DFT results

Ca7IrN6 [Ibam] | r2SCAN meta-GGA | Θ_CW: -366 K
tetragonal La4Co3RuSi4 [P-4m2] | r2SCAN meta-GGA | average Bader volume per La atom: 26.1 Å³ | average Bader volume per Co atom: 13.7 Å³ | average Bader volume per Ru atom: 18.7 Å³ | average Bader volume per Si atom: 20.5 Å³
hexagonal Y3NiRh2In3 [P-62m] | r2SCAN meta-GGA | (ρλ)_max (worst transport axis): 27.9 ×10⁻¹⁶ Ω m²
orthorhombic Ca4PdGa3 [Pmm2] | r2SCAN meta-GGA | C44: 23.3 GPa | C55: 24.7 GPa | C66: 32.6 GPa
tetragonal Ca2PtAu3Ga4 [P-4m2] | r2SCAN meta-GGA | ε_2 at 3 eV excluding the intraband (Drude) term: 5.3 | ε_2 at 5 eV excluding the intraband (Drude) term: 5.9
tetragonal EuBi2O4I [P4/mmm] | r2SCAN meta-GGA | logarithmic volume derivative of the magnetic moment: 0.06 | bulk modulus: 63.3 GPa
triclinic C12H8F6O3 [P-1] | HSE06 hybrid DFT | theoretical band-gap energy: 4.2 eV
Na2PtC2 [P-3m1] | r2SCAN + SOC | spin-splitting energy ΔE (VB): 0.00 meV | valence-band spin-splitting coefficient α: 0.00 eV Å | spin splitting of the conduction band: 0.00 meV | spin-splitting parameter α of the conduction band: 0.00 eV Å